As substituting for Ge in SnGe (space group P63mc) (1 in 18) was studied in DFT (PBEsol) (remark: doubtful), where its substitution energy E_sub equals 0.20 eV.
Pb substituting for Sb in BiSbSe3 (space group R3m) (1 in 7) was studied in DFT-LDA (remark: doubtful: it includes the strain energy of another functional's geometry), where its substitution energy E_sub equals -0.08 eV.
Within vdW-DF-cx, P on the Te site (next to 3 Ga) in ordered In0.5Ga0.5Te (space group P-6m2) (substituted fraction x = 1/16) (remark: doubtful: it includes the strain energy of another functional's geometry) is found to have a substitution energy E_sub of 0.81 eV.
Te substituting for Sb in Y2Pt2BiSb (space group R3m) (1 in 4) was studied in AM05 (remark: doubtful: it includes the strain energy of another functional's geometry), where its substitution energy E_sub equals 0.65 eV.
Ni on the Pb site in PbHfBa2O6 (space group P4/mmm) (substituted fraction x = 1/4) was studied in DFT (PBEsol), where its substitution energy E_sub equals 1.60 eV.
As on the Si site in CsCl-type RuSi (substituted fraction x = 1/16) was studied in PET-OMat-S (machine-learned potential), where its substitution energy E_sub equals 1.60 eV.
Within DFT (PBE), Cl substituting for O in LaOH (space group P4/nmm) (1 in 8) is found to have a substitution energy E_sub of 3.67 eV.
Mg on the Ag site in InAgTe2 (space group R3m) (substituted fraction x = 1/7) was studied in MACE-MPA-0 (machine-learned potential), where its substitution energy E_sub equals -1.16 eV.
Cd on the Cu site in Cu4YLi (space group F-43m) (substituted fraction x = 1/16) was studied in MACE-MPA-0 (machine-learned potential), where its substitution energy E_sub equals 0.23 eV.
Sb on the Ge site (2-fold site) in SnSi3C2Ge2 (space group Pmm2) (ε_biaxial = +3%, strain plane (001) in the ordered-cell basis, doping level 1/8) was studied in DFT (PBEsol), where its substitution energy E_sub equals 0.06 eV.
In substituting for Sn (next to 3 Ge and 1 Si) in Sn2Ge5Si (space group P3m1) (1 in 8) was studied in DFT (PBE) (remark: doubtful: it includes the strain energy of another functional's geometry), where its substitution energy E_sub equals 0.29 eV.
Ga on the W site in TaWSe3Te (space group P3m1) (substituted fraction x = 1/4) was studied in optB88-vdW (remark: doubtful: it includes the strain energy of another functional's geometry), where its substitution energy E_sub equals 1.99 eV.